First-principles data

r2SCAN+rVV10 gives monoclinic SrPdPtAs2 (strontium palladium platinum arsenide) (P21/c, #14) a shear modulus G of 32 GPa and a Young's modulus (Y) of 88 GPa. DFT-r2SCAN gives trigonal intermetallic Y3RuCu2 (P-3m1, #164) a shear modulus G of 38 GPa and a Young's modulus (Y) of 100 GPa. DFT-r2SCAN gives MgNb2O6 (Pbcn) a shear modulus G of 76 GPa and a Young's modulus (Y) of 195 GPa. DFT-r2SCAN predicts that rhombohedral KInCr2O8 (potassium indium chromium oxide) (R-3, #148) has a shear modulus G of 22 GPa and a Young's modulus (Y) of 51 GPa. DFT-r2SCAN gives monoclinic Ta2Cr2C3 (tantalum chromium carbide) (C2/m, #12) a shear modulus G of 156 GPa and a Young's modulus (Y) of 380 GPa. DFT-r2SCAN predicts that orthorhombic CaGd2O4 (calcium gadolinium oxide) (Pnma, #62) has a shear modulus G of 56 GPa and a Young's modulus (Y) of 141 GPa. DFT-r2SCAN gives CaHfN2 (R-3m) a shear modulus G of 141.3 GPa and a Young's modulus (Y) of 337 GPa. r2SCAN+rVV10 predicts that K2NaAlAs2 (Ibam) has a shear modulus G of 17 GPa and a Young's modulus (Y) of 42 GPa. DFT-r2SCAN gives orthorhombic intermetallic PrZrIr (Pnma, #62) a shear modulus G of 23 GPa and a Young's modulus (Y) of 65 GPa. DFT-r2SCAN predicts that trigonal intermetallic Ba6Rh2Au (P-31m, #162) has a shear modulus G of 8 GPa and a Young's modulus (Y) of 22 GPa. r2SCAN+rVV10 gives monoclinic NbTe2 (C2/m, #12) a shear modulus G of 26 GPa and a Young's modulus (Y) of 65 GPa. r2SCAN+rVV10 gives tetragonal intermetallic Mn2Pd6Cu (P42/mnm, #136) a shear modulus G of 59 GPa and a Young's modulus (Y) of 159 GPa. DFT-r2SCAN predicts that HfNb2Mo (Fm-3m) has a shear modulus G of 36 GPa and a Young's modulus (Y) of 102 GPa. DFT-r2SCAN gives Sc2GeTe4 (C2/m) a shear modulus G of 27 GPa and a Young's modulus (Y) of 65 GPa. DFT-r2SCAN predicts that cubic Nb3Al2N (niobium aluminum nitride) (P4132, #213) has a shear modulus G of 123 GPa and a Young's modulus (Y) of 309 GPa. r2SCAN+rVV10 gives monoclinic AsAuS (P21/m, #11) a shear modulus G of 18 GPa and a Young's modulus (Y) of 47 GPa.